Relaxed structures from a DFT study of a Ga vacancy near the interface of pseudomorphic Al0.25Ga0.75N on GaN(0001)

They can include metastable forms and reference structures, such as a clean host or a free molecule. Learned potentials proposed many of the starting structures, and made any amorphous part.

A periodic cell (Al20Ga139N160, charge +2, net moment 1 μB), relaxed in HSE06:
319
Lattice="12.7344 0 0 0 11.0283 0 0 0 25.7721" pbc="T T T"
N 9.549 1.871 0.638
N 0 1.859 0.706
N 3.184 1.857 0.67
N 6.367 1.87 0.694
N 1.589 4.613 0.714
N 4.782 4.612 0.702
N 7.955 4.615 0.69
N 11.136 4.609 0.686
N 0 7.371 0.67
N 3.183 7.375 0.721
N 6.368 7.375 0.672
N 9.549 7.375 0.71
N 1.594 10.128 0.714
N 4.773 10.132 0.719
N 7.961 10.134 0.717
N 11.14 10.131 0.711
Ga 1.595 0.941 1.344
Ga 4.773 0.947 1.344
Ga 11.133 0.947 1.332
Ga 7.967 0.952 1.333
Ga 3.184 3.69 1.342
Ga 9.548 3.692 1.335
Ga 12.728 3.694 1.347
Ga 11.146 6.45 1.334
Ga 1.585 6.455 1.348
Ga 4.781 6.454 1.344
Ga 7.955 6.455 1.341
Ga 6.368 9.208 1.35
Ga 12.733 9.204 1.343
Ga 6.37 3.698 1.355
Ga 3.182 9.212 1.363
Ga 9.552 9.211 1.356
N 1.595 0.933 3.296
N 4.778 0.935 3.295
N 7.962 0.936 3.287
N 11.138 0.934 3.287
N 3.186 3.687 3.293
N 6.369 3.689 3.3
N 9.549 3.687 3.287
N 12.733 3.689 3.296
N 1.591 6.446 3.298
N 4.779 6.444 3.295
N 7.957 6.444 3.292
N 11.144 6.443 3.288
N 0 9.2 3.294
N 3.185 9.203 3.308
N 6.368 9.2 3.299
N 9.551 9.201 3.302
Ga 3.186 1.85 3.938
Ga 6.37 1.85 3.936
Ga 12.733 1.849 3.929
Ga 9.551 1.851 3.936
Ga 1.593 4.605 3.933
Ga 4.776 4.606 3.937
Ga 7.961 4.606 3.936
Ga 11.141 4.606 3.932
Ga -0.001 7.363 3.934
Ga 3.185 7.361 3.937
Ga 6.369 7.362 3.939
Ga 9.552 7.361 3.932
Ga 1.591 10.121 3.935
Ga 4.778 10.123 3.937
Ga 7.96 10.124 3.932
Ga 11.144 10.123 3.93
N 0.001 1.84 5.885
N 3.188 1.842 5.894
N 6.37 1.842 5.893
N 9.551 1.842 5.892
N 1.596 4.597 5.889
N 4.779 4.597 5.894
N 7.96 4.597 5.892
N 11.142 4.597 5.887
N 0.001 7.354 5.888
N 3.188 7.354 5.892
N 6.37 7.353 5.895
N 9.551 7.354 5.888
N 1.594 10.112 5.889
N 4.779 10.114 5.893
N 7.961 10.115 5.889
N 11.145 10.113 5.885
Ga 1.593 0.921 6.52
Ga 4.78 0.922 6.528
Ga 7.96 0.921 6.528
Ga 11.145 0.92 6.52
Ga 0.002 3.677 6.519
Ga 3.187 3.68 6.527
Ga 6.37 3.678 6.53
Ga 9.552 3.679 6.527
Ga 1.593 6.435 6.521
Ga 4.778 6.433 6.529
Ga 7.962 6.434 6.527
Ga 11.144 6.435 6.52
Ga 0.001 9.192 6.521
Ga 3.186 9.193 6.523
Ga 6.37 9.193 6.522
Ga 9.553 9.193 6.52
N 1.595 0.913 8.478
N 4.783 0.914 8.491
N 7.959 0.913 8.491
N 11.147 0.911 8.478
N 0.003 3.669 8.48
N 3.192 3.673 8.49
N 6.371 3.67 8.498
N 9.551 3.672 8.489
N 1.594 6.428 8.48
N 4.779 6.423 8.492
N 7.963 6.423 8.489
N 11.146 6.428 8.478
N 0.003 9.184 8.48
N 3.187 9.184 8.484
N 6.371 9.183 8.481
N 9.554 9.183 8.481
Ga 0.003 1.829 9.108
Ga 3.184 1.83 9.106
Ga 6.372 1.833 9.126
Ga 9.558 1.829 9.105
Ga 1.594 4.591 9.107
Ga 4.782 4.588 9.127
Ga 7.962 4.587 9.125
Ga 11.148 4.592 9.108
Ga 0.002 7.346 9.109
Ga 3.184 7.344 9.111
Ga 6.372 7.346 9.109
Ga 9.557 7.344 9.11
Ga 1.592 10.103 9.11
Ga 4.781 10.099 9.111
Ga 7.963 10.098 9.112
Ga 11.147 10.101 9.111
N 0.004 1.82 11.069
N 3.185 1.821 11.067
N 6.373 1.827 11.109
N 9.561 1.819 11.064
N 1.597 4.584 11.07
N 4.787 4.58 11.112
N 7.961 4.577 11.107
N 11.149 4.586 11.07
N 0.002 7.337 11.07
N 3.186 7.335 11.075
N 6.374 7.339 11.071
N 9.557 7.333 11.072
N 1.592 10.096 11.073
N 4.785 10.09 11.076
N 7.963 10.086 11.078
N 11.148 10.091 11.074
Ga 1.593 0.903 11.701
Ga 4.766 0.895 11.691
Ga 7.981 0.892 11.69
Ga 11.151 0.898 11.701
Ga 0.005 3.659 11.687
Ga 3.175 3.654 11.691
Ga 6.376 3.661 11.729
Ga 9.572 3.652 11.691
Ga 1.59 6.42 11.702
Ga 4.782 6.436 11.699
Ga 7.966 6.431 11.699
Ga 11.148 6.42 11.71
Ga 0.003 9.171 11.705
Ga 3.183 9.176 11.69
Ga 6.373 9.17 11.711
Ga 9.56 9.167 11.7
N 0.009 3.65 13.64
N 3.181 9.172 13.647
N 1.626 0.916 13.669
N 4.736 0.896 13.664
N 8.012 0.891 13.659
N 11.124 0.905 13.666
N 3.174 3.616 13.663
N 9.582 3.608 13.654
N 1.563 6.429 13.672
N 7.94 6.441 13.67
N 11.17 6.431 13.68
N 4.81 6.454 13.677
N 0.004 9.133 13.672
N 6.374 9.123 13.689
N 9.561 9.152 13.661
N 6.378 3.651 13.802
Ga 6.377 1.723 14.215
Ga 4.711 4.617 14.223
Ga 8.057 4.609 14.237
Ga 0.003 1.815 14.28
Al 3.18 1.812 14.262
Al 9.571 1.806 14.262
Ga 1.58 4.575 14.278
Ga 11.168 4.572 14.286
Al 0 7.333 14.27
Ga 3.171 7.345 14.278
Al 6.386 7.325 14.293
Ga 9.557 7.325 14.314
Ga 1.589 10.091 14.279
Ga 4.773 10.067 14.279
Ga 7.978 10.064 14.286
Ga 11.148 10.081 14.289
N 9.56 1.794 16.147
N 0.004 1.845 16.241
N 3.197 1.819 16.168
N 6.378 1.81 16.223
Al 6.386 3.642 16.175
N 7.974 4.535 16.228
N 1.579 4.555 16.241
N 4.801 4.571 16.233
N 11.193 4.555 16.228
N 0 7.328 16.17
N 6.399 7.297 16.219
N 3.186 7.37 16.243
N 1.624 10.075 16.241
N 4.757 10.06 16.248
N 9.516 7.316 16.305
N 11.106 10.045 16.251
N 7.998 10.05 16.252
Ga 1.598 0.903 16.84
Ga 4.769 0.892 16.817
Ga 7.999 0.886 16.814
Ga 11.14 0.885 16.846
Al 0.008 3.65 16.836
Ga 3.19 3.645 16.825
Ga 1.582 6.416 16.836
Ga 4.778 6.432 16.831
Ga 6.382 9.15 16.846
Ga 0.003 9.157 16.844
Al 3.179 9.176 16.829
Ga 9.593 3.613 16.903
Ga 7.944 6.319 16.927
Ga 11.158 6.397 16.853
Al 9.553 9.134 16.856
N 0.059 3.656 18.724
N 3.18 9.201 18.727
N 1.651 0.94 18.799
N 4.766 0.936 18.789
N 8.023 0.892 18.78
N 11.133 0.862 18.802
N 9.708 3.53 18.758
N 3.25 3.639 18.794
N 1.568 6.44 18.8
N 11.19 6.426 18.809
N 4.789 6.485 18.797
N 0.017 9.129 18.804
N 6.379 9.125 18.812
N 9.544 9.098 18.754
N 7.865 6.251 19.064
Al 3.195 1.839 19.416
Al 9.598 1.842 19.378
Ga 12.733 1.831 19.392
Ga 11.147 4.545 19.369
Ga 1.571 4.59 19.412
Al 0.002 7.337 19.411
Ga 3.134 7.4 19.416
Ga 8.005 10.035 19.421
Ga 1.587 10.116 19.41
Ga 4.757 10.063 19.413
Ga 11.147 10.059 19.413
Ga 6.414 1.503 19.503
Ga 4.577 4.772 19.519
Ga 9.589 7.275 19.478
Al 6.319 7.361 19.474
N 7.468 5.016 19.71
N 7.814 4.806 21.079
N 3.184 1.864 21.294
N 6.377 1.924 21.333
N 9.544 1.861 21.274
N 11.19 4.61 21.34
N 0.005 7.37 21.298
N 6.331 7.422 21.335
N 0.002 1.894 21.352
N 1.564 4.596 21.362
N 4.774 4.621 21.378
N 3.177 7.42 21.366
N 9.571 7.43 21.403
N 1.623 10.112 21.363
N 4.739 10.134 21.361
N 7.991 10.12 21.37
N 11.114 10.11 21.368
Ga 9.569 3.71 21.839
Al 6.352 3.74 21.903
Ga 1.588 0.94 21.974
Ga 8.004 0.948 21.991
Ga 11.144 0.946 21.964
Ga 4.741 0.955 21.996
Ga 3.15 3.674 22.005
Al 12.731 3.692 21.965
Ga 1.579 6.458 21.985
Ga 4.766 6.504 22.025
Ga 11.167 6.455 21.988
Ga 7.947 6.567 21.992
Ga 0.001 9.198 21.981
Al 3.174 9.223 21.986
Ga 6.357 9.243 22.004
Al 9.566 9.229 21.994
N 6.381 3.719 23.789
N 9.518 3.684 23.822
N 1.627 0.963 23.923
N 4.745 0.973 23.925
N 7.988 0.969 23.919
N 11.105 0.97 23.914
N 3.184 3.66 23.936
N 12.732 3.699 23.854
N 1.558 6.476 23.93
N 4.804 6.483 23.947
N 7.919 6.486 23.917
N 11.178 6.479 23.93
N -0.001 9.175 23.93
N 3.187 9.218 23.869
N 6.365 9.187 23.941
N 9.547 9.223 23.875
Ga 6.371 1.886 24.523
Al 9.549 1.882 24.511
Ga 12.733 1.868 24.533
Ga 1.578 4.617 24.545
Ga 4.785 4.617 24.532
Ga 7.955 4.626 24.52
Ga 11.134 4.614 24.507
Ga 9.558 7.388 24.541
Ga 1.593 10.132 24.542
Ga 11.139 10.138 24.54
Al 3.178 1.861 24.555
Al 0 7.377 24.552
Ga 3.173 7.387 24.555
Al 6.364 7.387 24.559
Ga 4.768 10.136 24.553
Ga 7.965 10.137 24.551

A periodic cell (Al20Ga139N160, charge +1), relaxed in HSE06:
319
Lattice="12.7344 0 0 0 11.0283 0 0 0 25.7721" pbc="T T T"
N -0.001 1.84 0.716
N 3.182 1.838 0.672
N 6.366 1.839 0.72
N 9.55 1.837 0.675
N 1.589 4.594 0.717
N 4.775 4.594 0.72
N 7.956 4.594 0.713
N 11.144 4.594 0.719
N -0.001 7.352 0.673
N 3.182 7.354 0.718
N 6.365 7.352 0.675
N 9.55 7.354 0.72
N 1.592 10.108 0.715
N 4.772 10.108 0.718
N 7.96 10.107 0.719
N 11.139 10.107 0.717
Ga 1.595 0.921 1.345
Ga 4.767 0.921 1.347
Ga 7.963 0.92 1.348
Ga 11.138 0.921 1.346
Ga 3.181 3.669 1.347
Ga 9.549 3.67 1.346
Ga 1.585 6.436 1.346
Ga 4.778 6.437 1.347
Ga 7.953 6.436 1.346
Ga 11.147 6.436 1.347
Ga -0.001 9.184 1.345
Ga 6.365 9.185 1.348
Ga -0.001 3.675 1.359
Ga 6.366 3.676 1.359
Ga 3.181 9.19 1.359
Ga 9.55 9.191 1.361
N 1.592 0.92 3.297
N 4.772 0.92 3.299
N 7.959 0.92 3.299
N 11.139 0.92 3.298
N 3.182 3.673 3.299
N 6.366 3.676 3.306
N 9.549 3.674 3.297
N 12.733 3.676 3.306
N 1.588 6.434 3.298
N 4.776 6.434 3.299
N 7.956 6.433 3.298
N 11.143 6.434 3.299
N 3.182 9.19 3.306
N 6.366 9.188 3.299
N 9.549 9.19 3.307
N 12.733 9.188 3.298
Ga -0.001 1.836 3.937
Ga 3.182 1.838 3.94
Ga 6.366 1.837 3.937
Ga 9.55 1.838 3.94
Ga 1.591 4.595 3.937
Ga 4.773 4.595 3.937
Ga 7.959 4.595 3.937
Ga 11.14 4.595 3.937
Ga -0.001 7.352 3.94
Ga 3.182 7.351 3.937
Ga 6.366 7.352 3.94
Ga 9.549 7.351 3.937
Ga 1.589 10.11 3.937
Ga 4.774 10.109 3.937
Ga 7.957 10.109 3.938
Ga 11.143 10.109 3.937
N 3.182 1.838 5.893
N 6.366 1.838 5.891
N 9.55 1.838 5.893
N 12.733 1.837 5.891
N 1.591 4.595 5.891
N 4.774 4.595 5.891
N 7.958 4.595 5.891
N 11.141 4.595 5.891
N 3.182 7.351 5.891
N 6.366 7.352 5.893
N 9.549 7.351 5.891
N 12.733 7.352 5.892
N 1.59 10.109 5.89
N 4.774 10.109 5.891
N 7.957 10.109 5.891
N 11.142 10.109 5.891
Ga 1.59 0.918 6.526
Ga 4.774 0.918 6.526
Ga 7.957 0.919 6.526
Ga 11.142 0.918 6.526
Ga 3.182 3.676 6.526
Ga 6.366 3.676 6.526
Ga 9.549 3.676 6.526
Ga 12.733 3.676 6.526
Ga 1.591 6.433 6.525
Ga 4.774 6.433 6.526
Ga 7.958 6.432 6.526
Ga 11.141 6.433 6.526
Ga -0.001 9.19 6.526
Ga 3.182 9.19 6.525
Ga 6.365 9.19 6.526
Ga 9.55 9.19 6.526
N 1.59 0.918 8.48
N 4.774 0.918 8.481
N 7.957 0.919 8.482
N 11.141 0.918 8.481
N 3.182 3.676 8.481
N 6.366 3.676 8.484
N 9.549 3.676 8.482
N 12.733 3.676 8.483
N 1.59 6.433 8.48
N 4.774 6.433 8.482
N 7.958 6.432 8.482
N 11.141 6.433 8.482
N -0.001 9.19 8.48
N 3.182 9.19 8.483
N 6.365 9.19 8.481
N 9.55 9.19 8.483
Ga -0.001 1.836 9.114
Ga 3.182 1.837 9.111
Ga 6.365 1.836 9.114
Ga 9.55 1.837 9.111
Ga 1.591 4.596 9.113
Ga 4.773 4.595 9.114
Ga 7.959 4.595 9.115
Ga 11.14 4.595 9.114
Ga -0.001 7.352 9.111
Ga 3.181 7.351 9.113
Ga 6.366 7.352 9.111
Ga 9.55 7.351 9.114
Ga 1.589 10.11 9.114
Ga 4.774 10.109 9.113
Ga 7.957 10.109 9.112
Ga 11.143 10.109 9.113
N -0.001 1.835 11.072
N 3.181 1.837 11.066
N 6.365 1.835 11.074
N 9.55 1.838 11.069
N 1.593 4.597 11.072
N 4.772 4.596 11.074
N 7.96 4.596 11.076
N 11.139 4.596 11.074
N 9.549 7.349 11.074
N 0 7.353 11.066
N 3.181 7.35 11.071
N 6.366 7.352 11.068
N 1.588 10.111 11.073
N 4.776 10.11 11.072
N 7.955 10.109 11.071
N 11.144 10.11 11.072
Ga 1.592 0.919 11.706
Ga 4.769 0.919 11.703
Ga 7.96 0.918 11.701
Ga 11.141 0.919 11.704
Ga 0 3.675 11.692
Ga 3.18 3.672 11.702
Ga 6.365 3.675 11.693
Ga 9.55 3.673 11.703
Ga 1.588 6.434 11.705
Ga 4.774 6.436 11.7
Ga 7.956 6.435 11.703
Ga 11.145 6.435 11.701
Ga -0.001 9.188 11.705
Ga 3.181 9.19 11.694
Ga 6.365 9.189 11.703
Ga 9.55 9.191 11.691
N 0.001 3.674 13.643
N 3.181 9.19 13.646
N 9.55 9.192 13.643
N 1.62 0.936 13.671
N 4.741 0.935 13.667
N 7.988 0.932 13.664
N 11.114 0.934 13.668
N 3.179 3.64 13.667
N 9.55 3.64 13.674
N 6.365 3.675 13.652
N 1.561 6.45 13.669
N 4.801 6.453 13.664
N 7.928 6.45 13.674
N 11.175 6.452 13.665
N -0.001 9.155 13.67
N 6.365 9.157 13.667
Ga -0.001 1.839 14.28
Al 3.181 1.838 14.266
Ga 6.365 1.829 14.266
Al 9.55 1.83 14.257
Ga 1.589 4.595 14.278
Ga 4.767 4.598 14.266
Ga 7.958 4.594 14.266
Ga 11.15 4.597 14.269
Al 0.001 7.353 14.265
Ga 3.18 7.355 14.279
Al 6.36 7.355 14.257
Ga 9.556 7.357 14.269
Ga 1.592 10.109 14.28
Ga 4.77 10.108 14.278
Ga 7.959 10.105 14.278
Ga 11.142 10.107 14.278
N 3.184 1.84 16.167
N 9.548 1.828 16.155
N 6.368 1.863 16.227
N 12.732 1.873 16.243
N 1.56 4.578 16.24
N 4.798 4.584 16.227
N 11.176 4.582 16.23
N 0 7.353 16.166
N 3.181 7.388 16.242
N 6.358 7.354 16.155
N 9.556 7.387 16.23
N 1.62 10.094 16.242
N 4.742 10.092 16.24
N 7.987 10.087 16.243
N 11.112 10.089 16.24
N 7.93 4.578 16.259
Ga 1.598 0.924 16.841
Ga 4.766 0.922 16.835
Ga 7.965 0.918 16.834
Ga 11.137 0.919 16.835
Al 0 3.676 16.832
Ga 3.18 3.67 16.835
Al 6.358 3.671 16.772
Ga 9.555 3.664 16.791
Ga 1.584 6.437 16.838
Ga 4.777 6.439 16.833
Ga 7.951 6.442 16.79
Ga 11.152 6.438 16.831
Ga 0.001 9.183 16.838
Al 3.179 9.191 16.835
Ga 6.361 9.183 16.835
Al 9.552 9.189 16.833
N 9.773 3.505 18.723
N 6.162 3.558 18.658
N 0.009 3.675 18.732
N 7.921 6.711 18.723
N 3.178 9.191 18.733
N 9.556 9.197 18.733
N 1.625 0.94 18.802
N 4.737 0.936 18.8
N 7.99 0.927 18.803
N 11.122 0.923 18.8
N 3.178 3.642 18.8
N 1.558 6.451 18.801
N 4.796 6.457 18.802
N 11.183 6.456 18.8
N 0.005 9.15 18.801
N 6.354 9.167 18.801
Ga 0.005 1.844 19.409
Al 3.181 1.841 19.407
Ga 6.373 1.793 19.433
Al 9.555 1.763 19.432
Ga 1.586 4.596 19.41
Ga 4.74 4.625 19.434
Ga 11.195 4.623 19.43
Al 0.011 7.357 19.408
Ga 3.167 7.367 19.41
Al 6.302 7.39 19.432
Ga 9.602 7.381 19.43
Ga 1.597 10.11 19.408
Ga 4.751 10.11 19.41
Ga 7.962 10.091 19.411
Ga 11.151 10.097 19.411
N 3.182 1.84 21.297
N 9.549 1.826 21.305
N 6.356 7.355 21.306
N 12.733 7.351 21.298
N 6.364 1.865 21.374
N 12.733 1.876 21.367
N 1.558 4.578 21.366
N 4.798 4.58 21.374
N 11.182 4.581 21.372
N 3.181 7.389 21.368
N 9.558 7.394 21.372
N 1.622 10.091 21.366
N 4.737 10.089 21.367
N 7.989 10.088 21.369
N 11.113 10.088 21.367
N 7.929 4.578 21.611
Ga 1.598 0.921 21.976
Ga 4.753 0.915 21.983
Ga 7.964 0.916 21.993
Ga 11.146 0.915 21.983
Al 6.312 3.644 21.997
Ga 9.598 3.64 21.987
Al 0.008 3.673 21.981
Ga 3.169 3.663 21.982
Ga 1.582 6.438 21.98
Ga 4.773 6.441 21.993
Ga 11.157 6.441 21.992
Ga 7.951 6.492 21.988
Ga 0.003 9.18 21.979
Al 3.178 9.189 21.979
Ga 6.36 9.193 21.985
Al 9.554 9.199 21.983
N 1.625 0.939 23.929
N 4.739 0.938 23.932
N 7.992 0.937 23.938
N 11.108 0.937 23.932
N 3.181 3.636 23.932
N 9.556 3.632 23.938
N 0 3.676 23.869
N 6.358 3.671 23.879
N 1.556 6.452 23.931
N 4.807 6.453 23.938
N 7.923 6.46 23.938
N 11.176 6.453 23.937
N -0.001 9.15 23.931
N 3.181 9.19 23.869
N 6.364 9.152 23.933
N 9.55 9.191 23.87
Ga 0.001 1.842 24.541
Ga 6.364 1.835 24.549
Ga 1.585 4.593 24.543
Ga 4.771 4.595 24.549
Ga 7.954 4.592 24.54
Ga 11.153 4.594 24.548
Ga 3.178 7.36 24.544
Ga 9.555 7.361 24.548
Ga 1.595 10.107 24.54
Ga 4.766 10.105 24.544
Ga 7.962 10.103 24.546
Ga 11.139 10.105 24.543
Al 3.18 1.837 24.55
Al 9.552 1.831 24.555
Al 0.001 7.353 24.552
Al 6.361 7.356 24.555

A periodic cell (Al20Ga139N160, charge +1, net moment 4 μB), relaxed in HSE06:
319
Lattice="12.7344 0 0 0 11.0283 0 0 0 25.7721" pbc="T T T"
N 3.182 1.838 0.672
N 6.365 1.839 0.721
N 9.549 1.837 0.675
N 12.733 1.84 0.716
N 1.588 4.594 0.717
N 4.774 4.594 0.721
N 7.956 4.594 0.714
N 11.143 4.594 0.719
N -0.001 7.352 0.673
N 3.181 7.354 0.718
N 6.365 7.352 0.675
N 9.55 7.354 0.72
N 1.592 10.108 0.715
N 4.771 10.108 0.718
N 7.959 10.107 0.719
N 11.139 10.108 0.717
Ga 1.595 0.921 1.345
Ga 4.767 0.921 1.347
Ga 7.963 0.92 1.348
Ga 11.137 0.921 1.346
Ga 3.18 3.669 1.347
Ga 9.549 3.67 1.346
Ga 1.585 6.436 1.346
Ga 4.777 6.437 1.348
Ga 7.952 6.436 1.346
Ga 11.147 6.436 1.347
Ga -0.001 9.185 1.345
Ga 6.365 9.185 1.348
Ga -0.001 3.675 1.359
Ga 6.365 3.676 1.359
Ga 3.181 9.19 1.358
Ga 9.55 9.191 1.36
N 1.592 0.92 3.297
N 4.772 0.92 3.299
N 7.959 0.92 3.299
N 11.139 0.92 3.298
N 3.182 3.674 3.299
N 6.366 3.676 3.306
N 9.549 3.674 3.297
N 12.733 3.676 3.306
N 1.588 6.434 3.298
N 4.776 6.434 3.299
N 7.955 6.434 3.298
N 11.143 6.434 3.299
N 3.182 9.19 3.306
N 6.365 9.188 3.299
N 9.549 9.19 3.307
N 12.733 9.188 3.297
Ga 3.182 1.838 3.94
Ga 6.365 1.837 3.937
Ga 9.55 1.838 3.94
Ga 12.733 1.837 3.937
Ga 1.591 4.595 3.937
Ga 4.773 4.595 3.937
Ga 7.958 4.595 3.937
Ga 11.14 4.595 3.937
Ga 3.182 7.351 3.937
Ga 6.366 7.352 3.941
Ga 9.549 7.351 3.937
Ga 12.733 7.352 3.94
Ga 1.589 10.11 3.936
Ga 4.774 10.11 3.937
Ga 7.957 10.109 3.938
Ga 11.142 10.11 3.937
N 3.182 1.838 5.893
N 6.366 1.838 5.891
N 9.55 1.838 5.893
N 12.733 1.838 5.891
N 1.591 4.595 5.891
N 4.774 4.595 5.891
N 7.958 4.595 5.891
N 11.141 4.595 5.891
N 3.183 7.352 5.891
N 6.366 7.352 5.893
N 9.549 7.351 5.891
N 12.733 7.352 5.892
N 1.59 10.109 5.89
N 4.774 10.109 5.891
N 7.957 10.109 5.892
N 11.142 10.109 5.891
Ga 1.59 0.918 6.526
Ga 4.774 0.919 6.526
Ga 7.957 0.919 6.526
Ga 11.142 0.919 6.526
Ga 3.182 3.676 6.526
Ga 6.366 3.676 6.526
Ga 9.549 3.676 6.526
Ga 12.733 3.676 6.526
Ga 1.591 6.433 6.525
Ga 4.774 6.433 6.526
Ga 7.958 6.433 6.526
Ga 11.141 6.433 6.526
Ga -0.001 9.191 6.526
Ga 3.182 9.19 6.525
Ga 6.366 9.19 6.526
Ga 9.55 9.19 6.525
N 1.59 0.919 8.48
N 4.774 0.919 8.481
N 7.957 0.919 8.482
N 11.142 0.919 8.481
N 3.182 3.676 8.481
N 6.366 3.676 8.484
N 9.549 3.676 8.482
N 12.733 3.676 8.483
N 1.591 6.433 8.48
N 4.774 6.433 8.482
N 7.958 6.433 8.482
N 11.141 6.433 8.482
N -0.001 9.191 8.48
N 3.182 9.19 8.482
N 6.365 9.19 8.481
N 9.55 9.19 8.483
Ga -0.001 1.836 9.113
Ga 3.182 1.838 9.111
Ga 6.366 1.837 9.114
Ga 9.55 1.838 9.111
Ga 1.592 4.596 9.113
Ga 4.773 4.595 9.114
Ga 7.959 4.596 9.115
Ga 11.141 4.595 9.114
Ga 0 7.353 9.111
Ga 3.182 7.351 9.113
Ga 6.366 7.352 9.111
Ga 9.55 7.351 9.114
Ga 1.589 10.11 9.114
Ga 4.775 10.11 9.113
Ga 7.957 10.109 9.112
Ga 11.143 10.11 9.113
N 0 1.835 11.072
N 3.182 1.838 11.066
N 6.365 1.836 11.074
N 9.551 1.838 11.069
N 1.593 4.597 11.071
N 4.772 4.596 11.074
N 7.96 4.596 11.076
N 11.14 4.596 11.074
N 9.55 7.35 11.074
N 0 7.353 11.066
N 3.181 7.35 11.071
N 6.367 7.353 11.068
N 1.588 10.111 11.073
N 4.776 10.11 11.072
N 7.956 10.11 11.07
N 11.145 10.11 11.072
Ga 1.593 0.92 11.706
Ga 4.77 0.919 11.702
Ga 7.96 0.918 11.7
Ga 11.142 0.919 11.703
Ga 0.001 3.675 11.691
Ga 3.18 3.673 11.702
Ga 6.365 3.676 11.693
Ga 9.551 3.673 11.703
Ga 1.589 6.435 11.704
Ga 4.774 6.436 11.7
Ga 7.956 6.435 11.703
Ga 11.146 6.435 11.701
Ga 0 9.188 11.705
Ga 3.182 9.19 11.694
Ga 6.365 9.19 11.703
Ga 9.55 9.192 11.691
N 0.001 3.675 13.643
N 3.181 9.191 13.646
N 9.55 9.193 13.643
N 1.621 0.937 13.67
N 4.741 0.935 13.666
N 7.989 0.932 13.664
N 11.114 0.935 13.667
N 3.18 3.64 13.666
N 9.55 3.641 13.674
N 6.366 3.676 13.652
N 1.561 6.45 13.669
N 4.801 6.453 13.663
N 7.928 6.451 13.674
N 11.175 6.452 13.664
N 0 9.156 13.669
N 6.365 9.158 13.667
Ga 0 1.839 14.279
Al 3.181 1.838 14.266
Ga 6.365 1.829 14.266
Al 9.551 1.83 14.257
Ga 1.589 4.595 14.278
Ga 4.767 4.599 14.265
Ga 7.958 4.595 14.267
Ga 11.151 4.598 14.268
Al 0.002 7.354 14.265
Ga 3.18 7.356 14.279
Al 6.36 7.356 14.256
Ga 9.557 7.358 14.268
Ga 1.592 10.11 14.28
Ga 4.77 10.108 14.278
Ga 7.959 10.106 14.278
Ga 11.142 10.108 14.278
N 3.184 1.841 16.167
N 9.548 1.828 16.154
N 6.369 1.863 16.226
N 12.732 1.874 16.242
N 1.561 4.579 16.24
N 4.798 4.585 16.226
N 11.178 4.583 16.229
N 0.001 7.353 16.165
N 3.181 7.389 16.241
N 6.357 7.355 16.154
N 9.558 7.389 16.229
N 1.621 10.094 16.242
N 4.742 10.092 16.24
N 7.987 10.087 16.243
N 11.113 10.09 16.24
N 7.93 4.578 16.262
Ga 1.598 0.924 16.84
Ga 4.766 0.922 16.835
Ga 7.965 0.918 16.833
Ga 11.137 0.919 16.835
Al 0.001 3.676 16.832
Ga 3.18 3.67 16.835
Al 6.356 3.67 16.771
Ga 9.558 3.664 16.789
Ga 1.584 6.437 16.837
Ga 4.777 6.439 16.833
Ga 7.951 6.445 16.789
Ga 11.153 6.439 16.83
Ga 0.001 9.183 16.838
Al 3.18 9.192 16.835
Ga 6.361 9.184 16.834
Al 9.552 9.19 16.832
N 9.781 3.502 18.719
N 6.154 3.554 18.656
N 0.01 3.675 18.731
N 7.923 6.72 18.719
N 3.178 9.191 18.732
N 9.557 9.2 18.732
N 1.626 0.94 18.802
N 4.737 0.935 18.8
N 7.99 0.928 18.802
N 11.123 0.923 18.799
N 3.176 3.642 18.8
N 1.558 6.451 18.801
N 4.797 6.457 18.802
N 11.183 6.456 18.799
N 0.005 9.151 18.8
N 6.353 9.169 18.8
Ga 0.005 1.845 19.408
Al 3.181 1.841 19.407
Ga 6.372 1.792 19.434
Al 9.557 1.763 19.431
Ga 1.586 4.597 19.41
Ga 4.739 4.624 19.434
Ga 11.197 4.623 19.429
Al 0.011 7.358 19.407
Ga 3.168 7.367 19.41
Al 6.303 7.392 19.431
Ga 9.603 7.383 19.429
Ga 1.597 10.11 19.407
Ga 4.75 10.11 19.41
Ga 7.962 10.092 19.41
Ga 11.152 10.098 19.41
N 3.182 1.84 21.297
N 9.548 1.827 21.305
N 6.356 7.355 21.305
N 12.733 7.351 21.297
N 6.364 1.865 21.374
N 12.733 1.877 21.366
N 1.557 4.579 21.366
N 4.798 4.58 21.374
N 11.181 4.581 21.371
N 3.181 7.389 21.368
N 9.558 7.394 21.371
N 1.622 10.091 21.366
N 4.737 10.089 21.367
N 7.989 10.088 21.368
N 11.112 10.089 21.367
N 7.926 4.577 21.619
Ga 1.597 0.921 21.976
Ga 4.753 0.915 21.983
Ga 7.964 0.917 21.993
Ga 11.146 0.915 21.983
Al 6.31 3.644 22
Ga 9.597 3.64 21.988
Al 0.008 3.673 21.981
Ga 3.169 3.663 21.983
Ga 1.582 6.438 21.98
Ga 4.773 6.441 21.993
Ga 11.156 6.441 21.992
Ga 7.95 6.492 21.988
Ga 0.003 9.18 21.979
Al 3.177 9.189 21.979
Ga 6.36 9.193 21.984
Al 9.554 9.199 21.982
N 1.624 0.939 23.929
N 4.738 0.937 23.932
N 7.991 0.937 23.938
N 11.108 0.937 23.932
N 3.18 3.636 23.932
N 9.556 3.632 23.939
N -0.001 3.676 23.869
N 6.357 3.671 23.882
N 1.555 6.452 23.931
N 4.806 6.453 23.938
N 7.923 6.46 23.939
N 11.176 6.453 23.937
N -0.001 9.15 23.93
N 3.181 9.19 23.868
N 6.364 9.152 23.933
N 9.55 9.191 23.87
Ga 0 1.843 24.541
Ga 1.585 4.593 24.543
Ga 7.953 4.592 24.54
Ga 11.152 4.594 24.548
Ga 3.178 7.36 24.544
Ga 9.554 7.361 24.548
Ga 1.594 10.107 24.54
Ga 4.765 10.105 24.543
Ga 7.962 10.103 24.546
Ga 11.139 10.105 24.542
Al 3.18 1.837 24.55
Ga 6.363 1.834 24.55
Al 9.551 1.831 24.555
Ga 4.769 4.595 24.55
Al 0.001 7.354 24.551
Al 6.36 7.356 24.556
